low-cristobalite SiO₂(101) with 4.9 NH₂ per square nanometre, etch step (*O)3SiF + HF(g) + H2O(g) → (*O)2SiF2 + *OH + H2O(g) (HF breaking the Si-O back bond, with H2O as the proton's relay), in-plane cell area of 1.63 nm² | HSE06-D3(BJ)//r2SCAN+rVV10 (remark: the surface is metastable, as it has a lower form) | computed Eg of the thin slab before reaction, surface states included: 5.93 eV | pre-reaction highest occupied energy level of the slab with respect to vacuum: -6.62 eV | vacuum-aligned LUMO level of the starting slab: -0.69 eV | computed post-step slab gap (thin slab, incl. surface states, free of gaseous products): 6.05 eV | E_HOMO − E_vac of the slab (after the step, any gaseous product desorbed): -6.83 eV | lowest unoccupied orbital energy ε_LUMO of the slab relative to E_vac (post-step, any volatile product removed): -0.78 eV
zincblende Ge₀.₅Si₀.₅, chromium substitutional on germanium, ordered configuration, -1 charge state, 3 unpaired spins, carrier scattering excluded, defect density 1e20 cm⁻³ | r2SCAN + T-matrix and Boltzmann transport (remark: this method missed its lab check on dopants that give free carriers; leaves out scattering by the defect's spin or reorientation; rough, as its electronic state depends on the k-points; the real, disordered material conducts heat much less well) | relative decrease in lattice thermal conductivity κL at room temperature: 80 % | thermal resistivity increment ΔW (300 K): 31 m K/kW
4H-silicon carbide, complex formed by nitrogen in an interstitial position and silicon on the carbon site, lowest-energy structure taken separately for each charge | HSE (remark: the pair may not be bound; its two charges lie on unlike sites or axes; not checked against measurements) | charge-state transition level (+/-) referenced to the VBM: 2.32 eV | pressure coefficient of the (+1/-1) charge transition level with respect to the valence band edge: 25 meV/GPa | pressure coefficient of the (+1/-1) transition level relative to the conduction band, as depth below the CBM: -22 meV/GPa
Al₃Ni₂ in No. 164, vacancy-mediated migration of silver, occupying the Al lattice site, associated with a missing Al atom | r²SCAN (remark: not checked against measurements; the host rearranges differently round the pair and the lone vacancy; in the lowest pair an atom of Ni has filled the Al vacancy and left its own site empty) | impurity–vacancy binding energy (positive if attractive): 0.20 eV
surface-fluorinated α-Al₂O₃(0001), 10.2 F nm⁻², ligand transfer F* + AlCl(CH3)2 → CH3* + AlFCl(CH3), which hands CH3 to a top Al atom (originally bonded to 2 O and 2 F; already with 1 CH3 in place of as many F), cell area 1.37 nm² | r2SCAN+rVV10 (remark: the saddle may be that of another motion; the starting surface has a lower form) | Bader charge of the reacting F atom in the activated complex: -0.94 e | Bader charge of the reacting C atom in the activated complex: -0.63 e
bixbyite In2O3 in Ia-3, P on O's site, charge +3, P relaxed off the site, like an interstitial beside a vacancy, no free-carrier scattering | r2SCAN + T-matrix and Boltzmann transport (remark: this method missed its lab check on dopants that give free carriers; the defect's scattering is probably a little low) | 300 K lattice thermal conductivity at a defect density of 1E17 cm-3: 13.4 W m-1 K-1 | κ_lat(300 K) at a defect concentration of 1×10¹⁸ cm⁻³: 13.2 W m-1 K-1 | lattice thermal conductivity at room temperature for a defect concentration of 1 × 10¹⁹ cm⁻³: 11.8 W m-1 K-1 | lattice heat conductivity for 1 × 10²⁰ defects per cubic centimetre at room temperature: 7.50 W m-1 K-1
the gas-phase protolysis RhCl3 + (CH3)3CNH2 → Rh((CH3)3CNH)Cl2 + HCl | ωB97X-D3(BJ) (remark: a ground state's spin is unsure) | entropy of reaction at 298 K and 1 bar: -7.1 J/(mol K) | vibrational zero-point term in ΔrH: -13.3 kJ/mol
O vacancy near the interface of Hf₀.₅Zr₀.₅O₂ on SiO₂ on Si(001), 0.1 Å into the amorphous SiO2 from interface 2, the first interface of SiO2 with Hf0.5Zr0.5O2, at a site bonded to 1 Hf + 1 Si + 1 Zr | HISS (remark: one site in one model; not converged with the cell's size; the same calculation in HSE06 missed its lab check) | defect effective U parameter centered on charge state +1: 0.25 eV
Pca2_1 HfO₂:Mg with 3.12% Mg on the cation sublattice and 1.56% compensating plus 1.56% uncompensated V_O on the O sublattice, no applied stress, Hf₃₁MgO₆₂ quasirandom supercell (one configuration), homogeneous reversal via polar-spacer layer interchange | r2SCAN+rVV10 (remark: not checked against measurements) | energy of the switched state relative to the initial state, with the dopant sites unchanged: 25.0 meV per formula unit | half the switched polarization along c: 51.1 μC cm⁻²
gaseous InCp3, name: tris(cyclopentadienyl)indium | ωB97X-D3(BJ) | zero-point energy: 6.821 eV
zircon (ZrSiO₄), complex formed by hydrogen in an interstitial position and a fluorine substitutional on oxygen, net charge 0 e | r²SCAN | Bader partial charge q on one oxygen atom lying 4.2 Å from the defect center: -1.47 e | Bader partial charge q on one zirconium atom lying 4.5 Å from the defect center: 2.75 e | Bader partial charge q on one oxygen atom lying 4.9 Å from the defect center: -1.49 e
niobium nitride in No. 187, Cᵢ migration, resting state: C_N + kicked-out N | PBEsol on rescaled r2SCAN geometries (remark: not checked against measurements) | migration energy Em within the (001) plane excluding ZPE: 1.89 eV | ZPE-corrected (001) in-plane migration barrier (ZPE from r2SCAN): 1.83 eV
diamond-cubic germanium, manganese in an interstitial position, at the measured lattice, charge +1, spin 2, about C3v symmetry, nucleus: Ge with 4 Ge at 2.43 to 2.51 Å and 1 Mn at 2.59 Å, 2.59 Å from the atom with the most spin, mean of 3 alike | DD-PBE0 on HSE06 geometries | N↑ − N↓ in the atom's Voronoi cell: 0.030 electrons
ruthenium in No. 194, ordered alloy formed by replacing 1 out of every 16 Ru atoms with V, charge-neutral Ru₁₅V cell with P6̄m2 symmetry, under [0001] uniaxial tensile stress, remaining stresses zero | r²SCAN | [21̄1̄0] lateral strain at a longitudinal tensile strain of 10.5%: -1.8 % | [21̄1̄0] lateral strain at a longitudinal tensile strain of 11.1%: -1.9 % | [21̄1̄0] lateral strain at a longitudinal tensile strain of 12.5%: -2.2 % | [21̄1̄0] lateral strain at a longitudinal tensile strain of 15%: -2.8 %
amorphous In-Zn-O with In:Zn = 1:5, O atom (neighbours Zn at 2.00 Å (which has 5 O), Zn at 2.01 Å (4 O), In at 2.03 Å (4 O), Zn at 2.08 Å (4 O)), pristine structure from quench run 6 | r²SCAN (remark: not checked against measurements; a learned potential made the glass) | initial-state chemical shift of the O 1s binding energy from its mean in the defect-free film: 0.07 eV
pristine RuO₂(110), ordered monolayer of the alcohol C4H10O (R-OH → RO* + H*, R = butyl, H* on a surface anion), molecular coverage 5.1 nm⁻², 2 per periodic cell | BEEF-vdW on rev-vdW-DF2 geometries (remark: this kind of calculation missed its lab check; r2SCAN+rVV10's magnetism here may be an artefact; such changes were mostly too negative; protons moved, so the layer isn't quite the equation's product; without spin, though the layer may be magnetic) | ΔΦ: -1.29 eV